Computed values

ScCu5 intermetallic (F-43m, cubic), neutral vacancy on the Sc sublattice (V_Sc), 48-atom host supercell by DFT-PBEsol → DOS within ~0.4 eV of EF 0.530 states/eV per atom
YNi2Zn intermetallic (Pmma, orthorhombic), substitutional Pd on the Ni site (Pd_Ni) (11-fold site), Pd doping level: 25% by rVV10 → DOS within ~0.4 eV of EF 0.699 states/eV per atom
MgFeRh4Al2 intermetallic (P4/mmm, tetragonal), neutral vacancy on the Fe sublattice (V_Fe), 32-atom host supercell by DFT-HSE06 → DOS within ~0.4 eV of EF 0.270 states/eV per atom, degree of spin polarisation around EF -7.35 %, net spin magnetic moment per cell 14.02 μ_B, maximum site-projected spin moment 3.720 μ_B
LaNiO3 (R-3c), H substituting for O, 1 in 24 by DFT-r2SCAN → DOS within ~0.4 eV of EF 0.108 states/eV per atom, degree of spin polarisation around EF 66.19 %, maximum site-projected spin moment 1.225 μ_B
La8As3PSe4 (R-3m, rhombohedral) by DFT-HSE06 → DOS within ~0.4 eV of EF 0.341 states/eV per atom
zirconium cobalt arsenide (Zr6CoAs2) (P31m, trigonal), neutral vacancy on the As sublattice (V_As), 27-atom host supercell by r²SCAN+rVV10 → DOS within ~0.4 eV of EF 0.907 states/eV per atom
BaAg2Bi2 intermetallic (P-1, triclinic), substitutional Pb on the Ag site (Pb_Ag) (6-fold site), 1/12 substitution by DFT-HSE06 → DOS within ~0.4 eV of EF 0.263 states/eV per atom
TiIrAl3 (Pm-3m), neutral H interstitial, 30-atom cell by DFT-r2SCAN → DOS within ~0.4 eV of EF 0.570 states/eV per atom, degree of spin polarisation around EF 59.48 %, net spin magnetic moment per cell 7.219 μ_B, maximum site-projected spin moment 0.906 μ_B
Nb4AlGeC2 (P-6m2, hexagonal) by DFT-PBEsol → DOS within ~0.4 eV of EF 0.416 states/eV per atom, G_VRH 107.2 GPa, aggregate Young's modulus Y (VRH) 271.2 GPa, second-order elastic constant C11 304.9 GPa, second-order elastic constant C12 118.5 GPa, second-order elastic constant C13 151.2 GPa
yttrium zinc antimonide (Y2ZnSb4) (P-4m2, tetragonal) by r²SCAN+SOC → DOS within ~0.4 eV of EF 0.269 states/eV per atom
RuRhPt2Al4 (P4mm), Au substituting for Ru, 1 in 4 by optB88-vdW → DOS within ~0.4 eV of EF 0.349 states/eV per atom
hcp gold (P63/mmc, hexagonal) by WC (remark: doubtful) → DOS within ~0.4 eV of EF 0.316 states/eV per atom
cobalt zirconium silicide (Co2ZrSi2) (I4/mmm, tetragonal), substitutional Ge on the Co site (Ge_Co), 1/10 substitution by DFT-r2SCAN → DOS within ~0.4 eV of EF 0.523 states/eV per atom
Fe2Co5Pt intermetallic (R3m, rhombohedral) by DFT-r2SCAN → DOS within ~0.4 eV of EF 0.800 states/eV per atom, degree of spin polarisation around EF -66.04 %, maximum site-projected spin moment 2.969 μ_B
Nb3W3Al2 (R32) by rev-vdW-DF2 → DOS within ~0.4 eV of EF 0.967 states/eV per atom
Sc2Pt3Al (R-3m) by DFT-r2SCAN → DOS within ~0.4 eV of EF 0.497 states/eV per atom
NbCo4Ni intermetallic (F-43m, cubic), neutral vacancy on the Ni sublattice (V_Ni), 24-atom host supercell by v2-sregTM → DOS within ~0.4 eV of EF 1.146 states/eV per atom, degree of spin polarisation around EF -54.12 %, net spin magnetic moment per cell 19.99 μ_B, maximum site-projected spin moment 1.420 μ_B
ZrTaCo4 intermetallic (F-43m, cubic) by MS0 → DOS within ~0.4 eV of EF 0.807 states/eV per atom, degree of spin polarisation around EF 34.22 %, maximum site-projected spin moment 1.210 μ_B
lanthanum palladium silicide (La2PdSi3) (P6/mmm, hexagonal), neutral Pd antisite on the La site (Pd_La) (next to 12 Si), 24-atom host supercell by rMGGAC → DOS within ~0.4 eV of EF 0.414 states/eV per atom
magnesium manganese indium sulfide (MgMnIn4S8) (R3m, rhombohedral), substitutional Ga on the In site (Ga_In) (4-fold site), 1/8 substitution by DFT-HSE06 (remark: not the ground state) → DOS within ~0.4 eV of EF 0.007 states/eV per atom, net spin magnetic moment per cell 10 μ_B, maximum site-projected spin moment 4.556 μ_B
calcium indium nitride (Ca9In4N) (P-1, triclinic), neutral Ca self-interstitial (Ca_i), 28-atom host supercell by DFT-r2SCAN → DOS within ~0.4 eV of EF 0.682 states/eV per atom
TaW3Se5Te3 (Pm, monoclinic) by BEEF-vdW → DOS within ~0.4 eV of EF 0.316 states/eV per atom
titanium rhodium boride (Ti2Rh6B) (Fm-3m, cubic), substitutional Nb on the Ti site (Nb_Ti), 1/8 substitution by DFT (LDA) → DOS within ~0.4 eV of EF 0.543 states/eV per atom
MgNiAu6 intermetallic (P4/mmm, tetragonal), neutral Au antisite on the Ni site (Au_Ni), 32-atom host supercell by DFT-r2SCAN → DOS within ~0.4 eV of EF 0.394 states/eV per atom